Relaxed structures from a DFT study of Fe on Ga's site next to interstitial F in GaN (P63mc)

They can include metastable forms and reference structures, such as a clean host or a free molecule. Learned potentials proposed many of the starting structures, and made any amorphous part.

A periodic cell (FFeGa149N150, charge -1, net moment 5 μB), relaxed in HSE06:
301
Lattice="15.9242 0 0 -7.9621 13.7908 0 0 0 15.534" pbc="T T T"
Ga 6.375 1.839 0.001
Ga 9.547 1.839 0.001
Ga -1.592 4.598 0.002
Ga 1.591 4.598 0.002
Ga 4.779 4.601 0
Ga 7.961 4.598 0
Ga 11.144 4.601 0
Ga -3.186 7.357 0
Ga -0.001 7.355 0.001
Ga 3.185 7.357 0
Ga 6.367 7.352 0
Ga 9.556 7.352 0
Ga -4.778 10.114 0.002
Ga -1.594 10.114 0.001
Ga 1.592 10.114 0.001
Ga 4.777 10.114 0.002
Ga -6.383 12.877 0.003
Ga -3.189 12.87 0.001
Ga -0.001 12.871 -0.001
Ga 3.188 12.87 0.001
Ga 6.382 12.877 0.003
F -0.001 0.031 0.759
N 3.188 1.841 1.946
N 12.735 1.841 1.946
N 7.961 10.109 1.946
N 6.371 1.84 1.955
N 9.552 1.84 1.955
N -0.001 1.945 2.05
N -1.602 4.62 1.957
N 1.6 4.62 1.957
N 4.778 4.598 1.955
N 7.961 4.597 1.953
N 11.145 4.598 1.955
N -3.188 7.356 1.953
N -0.001 7.359 1.956
N 3.186 7.356 1.953
N 6.369 7.353 1.955
N 9.554 7.353 1.955
N -4.765 10.096 1.957
N -1.591 10.112 1.956
N 1.589 10.112 1.956
N 4.763 10.096 1.957
N -6.285 12.82 2.016
N 6.284 12.82 2.016
N -3.165 12.868 1.956
N -0.001 12.873 1.953
N 3.164 12.868 1.956
Ga 1.581 0.912 2.58
Ga 4.772 0.917 2.584
Ga 7.961 0.92 2.589
Ga 11.15 0.917 2.584
Ga 14.342 0.912 2.58
Ga -0.001 3.734 2.624
Ga 3.179 3.675 2.584
Ga 6.368 3.677 2.587
Ga 9.555 3.677 2.587
Ga 12.744 3.675 2.584
Ga -1.598 6.446 2.591
Ga 1.596 6.446 2.591
Ga 4.777 6.436 2.588
Ga 7.961 6.437 2.587
Ga 11.146 6.436 2.588
Ga -3.181 9.188 2.591
Ga -0.001 9.195 2.591
Ga 3.18 9.188 2.591
Ga 6.369 9.199 2.584
Ga 9.554 9.199 2.584
Ga -4.738 11.928 2.618
Ga 4.736 11.928 2.618
Ga -1.585 11.952 2.59
Ga 1.584 11.952 2.59
Ga 7.961 11.964 2.576
N 1.596 0.919 4.549
N 4.779 0.918 4.542
N 7.961 0.919 4.543
N 11.144 0.918 4.542
N 14.326 0.919 4.549
N 3.184 3.68 4.542
N 6.37 3.678 4.541
N 9.553 3.678 4.541
N 12.739 3.68 4.542
N -1.594 6.443 4.546
N 1.593 6.443 4.546
N 4.776 6.437 4.543
N 7.961 6.435 4.541
N 11.147 6.436 4.543
N -3.181 9.191 4.546
N -0.001 9.195 4.546
N 3.18 9.191 4.546
N 6.367 9.193 4.542
N 9.556 9.193 4.542
N 7.961 11.95 4.545
N -1.588 11.951 4.545
N 1.587 11.951 4.545
N -0.001 3.707 4.578
N -4.757 11.94 4.571
N 4.756 11.94 4.571
Ga -0.001 1.846 5.16
Ga 3.183 1.838 5.174
Ga 6.369 1.839 5.174
Ga 9.554 1.839 5.174
Ga 12.74 1.838 5.174
Ga -1.599 4.606 5.188
Ga 1.597 4.606 5.188
Ga 4.776 4.597 5.174
Ga 7.961 4.597 5.176
Ga 11.147 4.597 5.174
Ga -3.186 7.356 5.181
Ga -0.001 7.357 5.181
Ga 3.184 7.356 5.181
Ga 6.369 7.356 5.175
Ga 9.553 7.356 5.175
Ga -4.774 10.106 5.185
Ga -1.592 10.113 5.181
Ga 1.591 10.113 5.181
Ga 4.773 10.106 5.185
Ga 7.961 10.115 5.172
Ga -6.365 12.868 5.165
Ga -3.177 12.872 5.185
Ga -0.001 12.872 5.18
Ga 3.176 12.872 5.185
Ga 6.364 12.868 5.165
N -0.001 1.842 7.123
N 3.188 1.841 7.129
N 6.371 1.84 7.128
N 9.552 1.84 7.128
N 12.735 1.841 7.129
N -1.598 4.602 7.138
N 1.596 4.602 7.138
N 4.779 4.598 7.128
N 7.961 4.597 7.129
N 11.144 4.598 7.128
N -3.186 7.356 7.134
N -0.001 7.356 7.135
N 3.185 7.356 7.134
N 6.369 7.353 7.129
N 9.554 7.353 7.129
N -4.776 10.108 7.136
N -1.593 10.113 7.135
N 1.591 10.113 7.135
N 4.775 10.108 7.136
N 7.961 10.109 7.127
N -6.368 12.87 7.125
N -3.18 12.872 7.136
N -0.001 12.872 7.134
N 3.178 12.872 7.136
N 6.366 12.87 7.125
Ga 1.591 0.92 7.754
Ga 4.779 0.92 7.764
Ga 7.961 0.92 7.766
Ga 11.144 0.92 7.764
Ga 14.332 0.92 7.754
Ga -0.001 3.678 7.76
Ga 3.187 3.679 7.764
Ga 6.369 3.678 7.765
Ga 9.553 3.678 7.765
Ga 12.736 3.679 7.764
Ga -1.594 6.438 7.772
Ga 1.592 6.438 7.772
Ga 4.777 6.436 7.766
Ga 7.961 6.436 7.765
Ga 11.145 6.436 7.766
Ga -3.185 9.193 7.772
Ga -0.001 9.194 7.771
Ga 3.183 9.193 7.772
Ga 6.369 9.192 7.764
Ga 9.554 9.192 7.764
Ga -4.777 11.952 7.76
Ga -1.592 11.952 7.772
Ga 1.59 11.952 7.772
Ga 4.776 11.952 7.76
Ga 7.961 11.952 7.754
N 1.594 0.921 9.706
N 4.782 0.918 9.713
N 7.961 0.919 9.719
N 11.141 0.918 9.713
N 14.328 0.921 9.706
N -0.001 3.681 9.712
N 3.186 3.683 9.713
N 6.37 3.678 9.717
N 9.553 3.678 9.717
N 12.737 3.683 9.713
N -1.593 6.438 9.723
N 1.592 6.438 9.723
N 4.776 6.436 9.719
N 7.961 6.435 9.718
N 11.146 6.436 9.719
N -3.184 9.193 9.723
N -0.001 9.194 9.723
N 3.182 9.193 9.723
N 6.366 9.19 9.714
N 9.557 9.19 9.714
N -4.774 11.95 9.712
N 4.773 11.95 9.712
N 7.961 11.948 9.705
N -1.592 11.951 9.723
N 1.59 11.951 9.723
Ga -0.001 1.839 10.344
Ga 3.189 1.842 10.34
Ga 12.734 1.842 10.34
Ga 7.961 10.108 10.343
Ga -6.37 12.87 10.341
Ga 6.369 12.87 10.341
Ga 6.369 1.839 10.355
Ga 9.553 1.839 10.355
Ga -1.593 4.596 10.354
Ga 1.591 4.596 10.354
Ga 4.777 4.598 10.356
Ga 7.961 4.597 10.355
Ga 11.146 4.598 10.356
Ga -3.186 7.355 10.359
Ga -0.001 7.356 10.361
Ga 3.185 7.355 10.359
Ga 6.369 7.355 10.355
Ga 9.554 7.355 10.355
Ga -4.779 10.114 10.355
Ga -1.593 10.113 10.36
Ga 1.592 10.113 10.36
Ga 4.777 10.114 10.355
Ga -3.187 12.872 10.355
Ga -0.001 12.872 10.359
Ga 3.186 12.872 10.355
N -0.001 1.84 12.289
N 3.203 1.85 12.279
N 6.373 1.84 12.306
N 9.55 1.84 12.306
N 12.72 1.85 12.279
N -1.595 4.598 12.305
N 1.593 4.598 12.305
N 4.78 4.6 12.306
N 7.961 4.597 12.307
N 11.143 4.6 12.306
N -3.186 7.355 12.31
N -0.001 7.355 12.312
N 3.184 7.355 12.31
N 6.368 7.352 12.306
N 9.554 7.352 12.306
N -4.778 10.112 12.305
N -1.593 10.113 12.311
N 1.591 10.113 12.311
N 4.776 10.112 12.306
N 7.961 10.094 12.284
N -6.369 12.867 12.284
N -3.186 12.872 12.306
N -0.001 12.872 12.311
N 3.184 12.872 12.306
N 6.367 12.867 12.284
Ga 1.609 0.923 12.914
Ga 4.777 0.921 12.942
Ga 7.961 0.92 12.946
Ga 11.146 0.921 12.943
Ga 14.313 0.923 12.914
Ga -0.001 3.674 12.945
Ga 3.186 3.677 12.942
Ga 6.369 3.677 12.945
Ga 9.554 3.677 12.945
Ga 12.737 3.677 12.942
Ga -1.593 6.433 12.948
Ga 1.592 6.433 12.948
Ga 4.777 6.436 12.946
Ga 7.961 6.436 12.944
Ga 11.146 6.436 12.946
Ga -3.188 9.195 12.947
Ga -0.001 9.194 12.949
Ga 3.186 9.195 12.947
Ga 6.37 9.193 12.942
Ga 9.553 9.193 12.942
Ga 7.961 11.937 12.921
Ga -4.784 11.955 12.948
Ga -1.596 11.953 12.947
Ga 1.594 11.953 12.947
Ga 4.783 11.955 12.948
N 1.689 0.937 14.82
N 14.233 0.937 14.82
N 7.961 11.875 14.835
N 4.802 0.919 14.894
N 7.961 0.919 14.898
N 11.121 0.919 14.894
N -0.001 3.705 14.891
N 3.193 3.694 14.894
N 6.371 3.679 14.898
N 9.551 3.679 14.898
N 12.729 3.694 14.894
N -1.595 6.442 14.899
N 1.594 6.442 14.899
N 4.777 6.436 14.898
N 7.961 6.434 14.897
N 11.146 6.436 14.898
N -3.183 9.193 14.898
N -0.001 9.194 14.901
N 3.182 9.193 14.898
N 6.36 9.178 14.894
N 9.563 9.178 14.894
N -4.768 11.942 14.895
N 4.767 11.942 14.895
N -1.591 11.951 14.899
N 1.59 11.951 14.899
Fe -0.001 1.823 15.528
Ga 3.205 1.847 15.518
Ga 12.717 1.847 15.518
Ga 7.961 10.096 15.518

A periodic cell (FFeGa149N150, charge -1, net moment 5 μB), relaxed in DD-r2SCAN (18.4% exact exchange):
301
Lattice="15.8551 0 0 -7.9275 13.7309 0 0 0 15.4707" pbc="T T T"
Ga 6.348 1.831 0.001
Ga 9.506 1.831 0.001
Ga -1.586 4.579 0.002
Ga 1.585 4.579 0.002
Ga 4.758 4.581 0
Ga 7.927 4.578 -0.001
Ga 11.096 4.581 0
Ga -3.173 7.325 -0.001
Ga -0.001 7.323 0
Ga 3.171 7.325 -0.001
Ga 6.34 7.32 0
Ga 9.514 7.32 0
Ga -4.758 10.071 0.001
Ga -1.587 10.07 0
Ga 1.586 10.07 0
Ga 4.757 10.071 0.001
Ga -6.357 12.822 0.003
Ga -3.176 12.815 0
Ga 3.175 12.815 0
Ga 6.356 12.822 0.003
F -0.001 0.029 0.749
N 3.174 1.832 1.937
N 6.343 1.832 1.946
N 9.511 1.832 1.946
N 12.68 1.832 1.937
N -1.594 4.6 1.948
N 1.593 4.6 1.948
N 4.757 4.578 1.946
N 7.927 4.577 1.944
N 11.097 4.578 1.946
N -3.174 7.324 1.944
N -0.001 7.328 1.947
N 3.173 7.324 1.944
N 6.342 7.321 1.946
N 9.512 7.321 1.946
N -4.744 10.052 1.948
N -1.584 10.068 1.947
N 1.582 10.068 1.947
N 4.743 10.052 1.948
N 7.927 10.065 1.937
N -3.151 12.812 1.947
N -0.001 12.817 1.944
N 3.15 12.812 1.947
N -0.001 1.936 2.044
N -6.257 12.765 2.008
N 6.256 12.765 2.008
Ga 1.574 0.908 2.57
Ga 4.752 0.913 2.573
Ga 7.927 0.916 2.578
Ga 11.102 0.913 2.573
Ga 14.279 0.908 2.57
Ga -0.001 3.718 2.614
Ga 3.165 3.659 2.573
Ga 6.341 3.662 2.576
Ga 9.513 3.662 2.576
Ga 12.689 3.659 2.573
Ga -1.591 6.418 2.58
Ga 1.589 6.418 2.58
Ga 4.756 6.408 2.577
Ga 7.927 6.409 2.576
Ga 11.098 6.408 2.577
Ga -3.167 9.148 2.58
Ga 3.166 9.148 2.58
Ga -0.001 9.155 2.58
Ga 6.341 9.159 2.573
Ga 9.513 9.159 2.573
Ga -4.716 11.876 2.607
Ga -1.578 11.9 2.579
Ga 1.577 11.9 2.579
Ga 4.715 11.876 2.607
Ga 7.927 11.912 2.566
N 1.59 0.915 4.53
N 4.758 0.915 4.522
N 7.927 0.915 4.524
N 11.096 0.915 4.522
N 14.264 0.915 4.53
N 3.17 3.664 4.523
N 6.342 3.662 4.522
N 9.512 3.662 4.522
N 12.684 3.664 4.523
N -1.587 6.415 4.527
N 1.586 6.415 4.527
N 4.755 6.409 4.523
N 7.927 6.407 4.522
N 11.099 6.409 4.523
N -3.167 9.151 4.526
N -0.001 9.155 4.526
N 3.166 9.151 4.526
N 6.339 9.153 4.522
N 9.514 9.153 4.522
N -1.581 11.899 4.526
N 1.58 11.899 4.526
N 7.927 11.898 4.525
N -0.001 3.691 4.559
N -4.736 11.888 4.552
N 4.735 11.888 4.552
Ga -0.001 1.838 5.138
Ga -6.338 12.812 5.144
Ga 6.336 12.812 5.144
Ga 3.169 1.83 5.152
Ga 6.341 1.831 5.153
Ga 9.513 1.831 5.153
Ga 12.684 1.83 5.152
Ga -1.592 4.586 5.166
Ga 1.59 4.586 5.166
Ga 4.756 4.577 5.153
Ga 7.927 4.577 5.154
Ga 11.098 4.577 5.153
Ga -3.172 7.324 5.159
Ga -0.001 7.325 5.159
Ga 3.171 7.324 5.159
Ga 6.342 7.324 5.153
Ga 9.512 7.324 5.153
Ga -4.754 10.062 5.164
Ga -1.585 10.07 5.159
Ga 1.584 10.07 5.159
Ga 4.752 10.062 5.164
Ga 7.927 10.071 5.15
Ga -3.163 12.816 5.163
Ga -0.001 12.816 5.159
Ga 3.162 12.816 5.163
N -0.001 1.834 7.092
N 3.174 1.833 7.099
N 6.343 1.832 7.098
N 9.51 1.832 7.098
N 12.679 1.833 7.099
N -1.591 4.583 7.108
N 1.589 4.583 7.108
N 4.758 4.579 7.098
N 7.927 4.577 7.099
N 11.095 4.579 7.098
N -3.172 7.324 7.104
N -0.001 7.324 7.105
N 3.171 7.324 7.104
N 6.342 7.321 7.098
N 9.512 7.321 7.098
N -4.755 10.064 7.106
N -1.586 10.07 7.105
N 1.584 10.07 7.105
N 4.754 10.064 7.106
N 7.927 10.065 7.097
N -6.34 12.814 7.095
N -3.166 12.817 7.106
N -0.001 12.816 7.104
N 3.165 12.817 7.106
N 6.339 12.814 7.095
Ga 1.584 0.916 7.721
Ga 4.758 0.916 7.731
Ga 7.927 0.916 7.734
Ga 11.096 0.916 7.731
Ga 14.27 0.916 7.721
Ga -0.001 3.662 7.728
Ga 3.173 3.663 7.732
Ga 6.342 3.662 7.732
Ga 9.512 3.662 7.732
Ga 12.681 3.663 7.732
Ga -1.587 6.41 7.74
Ga 1.585 6.41 7.74
Ga 4.757 6.408 7.734
Ga 7.927 6.408 7.733
Ga 11.097 6.408 7.734
Ga -3.171 9.153 7.74
Ga -0.001 9.155 7.739
Ga 3.17 9.153 7.74
Ga 6.342 9.152 7.732
Ga 9.512 9.152 7.732
Ga -4.756 11.9 7.728
Ga -1.585 11.9 7.74
Ga 1.584 11.9 7.74
Ga 4.755 11.9 7.728
Ga 7.927 11.9 7.722
N 1.587 0.917 9.666
N 4.762 0.914 9.672
N 7.927 0.915 9.678
N 11.092 0.914 9.672
N 14.266 0.917 9.666
N -0.001 3.665 9.672
N 3.173 3.667 9.672
N 6.342 3.662 9.677
N 9.512 3.662 9.677
N 12.681 3.667 9.672
N -1.586 6.41 9.683
N 1.585 6.41 9.683
N 4.756 6.408 9.678
N 7.927 6.407 9.677
N 11.098 6.408 9.678
N -3.17 9.153 9.683
N -0.001 9.154 9.683
N 3.169 9.153 9.683
N 6.338 9.15 9.673
N 9.516 9.15 9.673
N -4.753 11.898 9.671
N -1.585 11.899 9.683
N 1.583 11.899 9.683
N 4.752 11.898 9.671
N 7.927 11.896 9.664
Ga -0.001 1.831 10.301
Ga 3.176 1.834 10.297
Ga 6.342 1.831 10.313
Ga 9.512 1.831 10.313
Ga 12.678 1.834 10.297
Ga -1.586 4.576 10.311
Ga 1.585 4.576 10.311
Ga 4.756 4.578 10.313
Ga 7.927 4.577 10.313
Ga 11.097 4.578 10.313
Ga -3.172 7.323 10.317
Ga -0.001 7.324 10.318
Ga 3.171 7.323 10.317
Ga 6.341 7.323 10.313
Ga 9.513 7.323 10.313
Ga -4.758 10.071 10.312
Ga -1.586 10.07 10.318
Ga 1.585 10.07 10.318
Ga 4.757 10.071 10.312
Ga 7.927 10.064 10.3
Ga -6.342 12.814 10.298
Ga -3.173 12.816 10.312
Ga -0.001 12.816 10.317
Ga 3.172 12.816 10.312
Ga 6.341 12.814 10.298
N -0.001 1.832 12.238
N 3.19 1.842 12.227
N 12.664 1.842 12.227
N 7.927 10.05 12.232
N -6.341 12.811 12.232
N 6.34 12.811 12.232
N 6.345 1.832 12.255
N 9.509 1.832 12.255
N -1.588 4.578 12.253
N 1.587 4.578 12.253
N 4.759 4.58 12.255
N 7.927 4.577 12.256
N 11.095 4.58 12.255
N -3.172 7.323 12.259
N -0.001 7.324 12.261
N 3.171 7.323 12.259
N 6.341 7.32 12.255
N 9.513 7.32 12.255
N -4.757 10.069 12.255
N -1.586 10.069 12.26
N 1.585 10.069 12.26
N 4.756 10.069 12.255
N -3.172 12.816 12.255
N -0.001 12.816 12.26
N 3.171 12.816 12.255
Ga 1.603 0.919 12.859
Ga 4.757 0.917 12.889
Ga 7.927 0.916 12.893
Ga 11.097 0.917 12.889
Ga 14.251 0.919 12.859
Ga -0.001 3.658 12.892
Ga 3.172 3.661 12.888
Ga 6.341 3.662 12.891
Ga 9.512 3.662 12.891
Ga 12.682 3.661 12.888
Ga -1.586 6.406 12.895
Ga 1.585 6.406 12.895
Ga 4.757 6.408 12.893
Ga 7.927 6.408 12.891
Ga 11.097 6.408 12.893
Ga -3.174 9.156 12.894
Ga -0.001 9.154 12.896
Ga 3.173 9.156 12.894
Ga 6.342 9.153 12.889
Ga 9.512 9.153 12.889
Ga -4.764 11.903 12.895
Ga -1.589 11.902 12.894
Ga 1.587 11.902 12.894
Ga 4.763 11.903 12.895
Ga 7.927 11.886 12.867
N 1.686 0.932 14.756
N 4.782 0.915 14.833
N 7.927 0.915 14.836
N 11.072 0.915 14.833
N 14.168 0.932 14.756
N -0.001 3.692 14.828
N 3.18 3.678 14.832
N 6.344 3.663 14.836
N 9.51 3.663 14.836
N 12.674 3.678 14.832
N -1.589 6.415 14.837
N 1.587 6.415 14.837
N 4.756 6.408 14.837
N 7.927 6.406 14.836
N 11.098 6.408 14.837
N 6.332 9.138 14.833
N 9.522 9.138 14.833
N -3.17 9.153 14.837
N -0.001 9.155 14.839
N 3.168 9.153 14.837
N 7.927 11.822 14.772
N -4.748 11.891 14.834
N -1.584 11.899 14.837
N 1.583 11.899 14.837
N 4.747 11.891 14.834
Fe -0.001 1.814 15.464
Ga 3.193 1.839 15.454
Ga 12.661 1.839 15.454
Ga 7.927 10.052 15.454
Ga -0.001 12.815 15.469

A periodic cell (FFeGa149N150, charge -1, net moment 5 μB), relaxed in r2SCAN:
301
Lattice="15.919 0 0 -7.9595 13.7863 0 0 0 15.5531" pbc="T T T"
Ga 6.373 1.839 0.002
Ga 9.544 1.839 0.002
Ga -1.593 4.598 0.003
Ga 1.59 4.598 0.003
Ga 4.776 4.599 0.001
Ga 7.958 4.596 0
Ga 11.14 4.599 0.001
Ga 6.364 7.349 0.001
Ga 9.552 7.349 0.001
Ga -3.186 7.355 0
Ga -0.001 7.353 0.001
Ga 3.184 7.355 0
Ga -4.778 10.111 0.002
Ga -1.594 10.111 0.001
Ga 1.591 10.111 0.001
Ga 4.775 10.111 0.002
Ga -6.383 12.873 0.003
Ga -3.189 12.866 0.001
Ga -0.001 12.867 -0.001
Ga 3.187 12.866 0.001
Ga 6.381 12.873 0.004
F -0.001 0.032 0.757
N 3.185 1.84 1.946
N 12.731 1.84 1.946
N 7.958 10.106 1.946
N 6.368 1.839 1.956
N 9.549 1.839 1.956
N -1.601 4.619 1.957
N 1.599 4.619 1.957
N 4.775 4.596 1.955
N 7.958 4.596 1.954
N 11.141 4.596 1.955
N -3.187 7.353 1.953
N -0.001 7.357 1.956
N 3.185 7.353 1.953
N 6.366 7.351 1.955
N 9.55 7.351 1.955
N -4.764 10.093 1.957
N -1.591 10.109 1.956
N 1.588 10.109 1.956
N 4.761 10.093 1.957
N -6.282 12.815 2.017
N 6.279 12.815 2.017
N -3.165 12.864 1.956
N -0.001 12.869 1.953
N 3.162 12.864 1.956
N -0.001 1.945 2.053
Ga 1.579 0.911 2.583
Ga 4.77 0.916 2.588
Ga 7.958 0.92 2.592
Ga 11.146 0.916 2.588
Ga 14.337 0.911 2.583
Ga -0.001 3.734 2.628
Ga 3.177 3.674 2.588
Ga 6.365 3.676 2.59
Ga 9.551 3.676 2.59
Ga 12.74 3.674 2.588
Ga -1.598 6.444 2.594
Ga 1.595 6.444 2.594
Ga 4.775 6.434 2.592
Ga 7.958 6.435 2.59
Ga 11.142 6.434 2.592
Ga -3.181 9.185 2.594
Ga -0.001 9.192 2.594
Ga 3.178 9.185 2.594
Ga 6.366 9.196 2.588
Ga 9.55 9.196 2.588
Ga -4.735 11.923 2.623
Ga -1.585 11.948 2.593
Ga 1.582 11.948 2.593
Ga 4.733 11.923 2.623
Ga 7.958 11.961 2.58
N 4.776 0.918 4.545
N 7.958 0.919 4.547
N 11.14 0.918 4.545
N 3.182 3.679 4.546
N 6.367 3.677 4.545
N 9.549 3.677 4.545
N 12.735 3.679 4.546
N -1.595 6.441 4.55
N 1.592 6.441 4.55
N 4.774 6.434 4.546
N 7.958 6.433 4.545
N 11.143 6.435 4.546
N -3.181 9.188 4.549
N -0.001 9.192 4.549
N 3.178 9.188 4.549
N 6.364 9.19 4.545
N 9.552 9.19 4.545
N -1.588 11.947 4.549
N 1.585 11.947 4.549
N 7.958 11.946 4.548
N 1.595 0.919 4.552
N 14.321 0.919 4.552
N -0.001 3.706 4.582
N -4.756 11.936 4.576
N 4.753 11.936 4.576
Ga -0.001 1.845 5.166
Ga 3.181 1.837 5.18
Ga 6.366 1.838 5.181
Ga 9.551 1.839 5.181
Ga 12.735 1.838 5.18
Ga -1.599 4.605 5.195
Ga 1.596 4.605 5.195
Ga 4.774 4.595 5.181
Ga 7.958 4.596 5.183
Ga 11.142 4.595 5.181
Ga -3.185 7.354 5.187
Ga -0.001 7.355 5.188
Ga 3.183 7.354 5.188
Ga 6.367 7.354 5.181
Ga 9.55 7.354 5.181
Ga -4.773 10.103 5.192
Ga -1.593 10.11 5.187
Ga 1.59 10.11 5.187
Ga 4.771 10.103 5.192
Ga 7.958 10.112 5.179
Ga -6.364 12.864 5.172
Ga -3.177 12.868 5.192
Ga -0.001 12.867 5.187
Ga 3.174 12.868 5.192
Ga 6.361 12.864 5.172
N -0.001 1.842 7.129
N 3.186 1.841 7.135
N 6.368 1.84 7.135
N 9.548 1.84 7.135
N 12.73 1.841 7.136
N -1.598 4.601 7.145
N 1.595 4.601 7.145
N 4.777 4.597 7.135
N 7.958 4.596 7.136
N 11.14 4.597 7.135
N -3.186 7.353 7.141
N -0.001 7.354 7.142
N 3.183 7.353 7.141
N 6.366 7.351 7.135
N 9.55 7.351 7.135
N -4.775 10.105 7.143
N -1.593 10.11 7.142
N 1.59 10.11 7.142
N 4.772 10.105 7.143
N 7.958 10.106 7.134
N -6.367 12.865 7.132
N -3.179 12.868 7.143
N -0.001 12.868 7.141
N 3.177 12.869 7.143
N 6.364 12.866 7.132
Ga 1.589 0.919 7.764
Ga 4.776 0.92 7.774
Ga 7.958 0.92 7.776
Ga 11.14 0.92 7.774
Ga 14.327 0.92 7.764
Ga -0.001 3.677 7.77
Ga 3.185 3.678 7.774
Ga 6.367 3.677 7.775
Ga 9.55 3.677 7.775
Ga 12.731 3.678 7.774
Ga -1.594 6.436 7.782
Ga 1.591 6.436 7.782
Ga 4.775 6.434 7.776
Ga 7.958 6.434 7.775
Ga 11.141 6.434 7.776
Ga -3.184 9.19 7.782
Ga -0.001 9.192 7.781
Ga 3.182 9.19 7.782
Ga 6.366 9.189 7.774
Ga 9.55 9.189 7.774
Ga -4.776 11.948 7.77
Ga -1.592 11.948 7.782
Ga 1.589 11.948 7.782
Ga 4.774 11.948 7.77
Ga 7.958 11.948 7.764
N 1.593 0.921 9.716
N 4.78 0.918 9.723
N 7.958 0.919 9.729
N 11.136 0.918 9.723
N 14.323 0.921 9.716
N -0.001 3.68 9.722
N 3.184 3.682 9.723
N 6.367 3.677 9.727
N 9.55 3.677 9.727
N 12.732 3.682 9.723
N -1.593 6.436 9.733
N 1.59 6.436 9.733
N 4.774 6.434 9.729
N 7.958 6.433 9.728
N 11.142 6.434 9.729
N -3.183 9.19 9.733
N -0.001 9.191 9.733
N 3.181 9.19 9.733
N 6.363 9.187 9.723
N 9.553 9.187 9.723
N -4.773 11.946 9.722
N -1.592 11.947 9.733
N 1.589 11.948 9.733
N 4.771 11.946 9.722
N 7.958 11.944 9.715
Ga -0.001 1.839 10.357
Ga 3.188 1.841 10.353
Ga 6.367 1.838 10.369
Ga 9.55 1.839 10.369
Ga 12.729 1.841 10.353
Ga -1.593 4.595 10.367
Ga 1.59 4.595 10.367
Ga 4.775 4.596 10.369
Ga 7.958 4.596 10.369
Ga 11.142 4.596 10.369
Ga -3.186 7.353 10.372
Ga -0.001 7.353 10.374
Ga 3.183 7.353 10.372
Ga 6.366 7.353 10.369
Ga 9.55 7.353 10.369
Ga -4.778 10.111 10.368
Ga -1.593 10.11 10.373
Ga 1.591 10.11 10.374
Ga 4.775 10.111 10.368
Ga 7.958 10.105 10.356
Ga -6.369 12.866 10.354
Ga -3.187 12.868 10.368
Ga -0.001 12.868 10.372
Ga 3.184 12.868 10.368
Ga 6.366 12.866 10.354
N -0.001 1.84 12.302
N 3.201 1.85 12.292
N 6.37 1.84 12.319
N 9.547 1.84 12.319
N 12.715 1.85 12.292
N -1.595 4.596 12.317
N 1.592 4.596 12.318
N 4.777 4.598 12.32
N 7.958 4.596 12.321
N 11.139 4.598 12.32
N 6.366 7.349 12.319
N 9.551 7.349 12.319
N -3.185 7.353 12.324
N -0.001 7.353 12.325
N 3.183 7.353 12.324
N -4.777 10.109 12.319
N -1.593 10.11 12.325
N 1.59 10.11 12.325
N 4.775 10.109 12.319
N 7.958 10.09 12.296
N -6.368 12.863 12.297
N -3.186 12.868 12.319
N -0.001 12.868 12.324
N 3.183 12.868 12.32
N 6.365 12.863 12.297
Ga 1.607 0.923 12.93
Ga 14.309 0.923 12.93
Ga 7.958 11.933 12.937
Ga 4.774 0.921 12.959
Ga 7.958 0.92 12.962
Ga 11.142 0.921 12.959
Ga -0.001 3.673 12.961
Ga 3.184 3.676 12.958
Ga 6.366 3.676 12.961
Ga 9.55 3.676 12.961
Ga 12.733 3.676 12.958
Ga -1.593 6.432 12.964
Ga 1.591 6.432 12.964
Ga 4.775 6.434 12.962
Ga 7.958 6.434 12.961
Ga 11.141 6.434 12.962
Ga -3.187 9.193 12.964
Ga -0.001 9.191 12.966
Ga 3.185 9.193 12.964
Ga 6.367 9.19 12.959
Ga 9.549 9.19 12.959
Ga -1.596 11.95 12.964
Ga 1.593 11.95 12.964
Ga -4.784 11.951 12.964
Ga 4.781 11.952 12.964
N 1.69 0.936 14.835
N 14.227 0.936 14.835
N 7.958 11.87 14.85
N 4.799 0.919 14.911
N 7.958 0.919 14.914
N 11.118 0.919 14.911
N -0.001 3.708 14.906
N 3.191 3.693 14.91
N 6.368 3.678 14.914
N 9.548 3.678 14.914
N 12.725 3.693 14.91
N -1.596 6.441 14.915
N 1.593 6.441 14.915
N 4.775 6.434 14.914
N 7.958 6.432 14.914
N 11.142 6.434 14.914
N -3.183 9.19 14.915
N -0.001 9.192 14.917
N 3.18 9.19 14.915
N 6.357 9.175 14.911
N 9.56 9.174 14.911
N -4.768 11.939 14.912
N -1.591 11.947 14.915
N 1.589 11.947 14.915
N 4.765 11.939 14.912
Fe -0.001 1.833 15.545
Ga 3.202 1.847 15.538
Ga 12.714 1.847 15.537
Ga 7.958 10.092 15.537
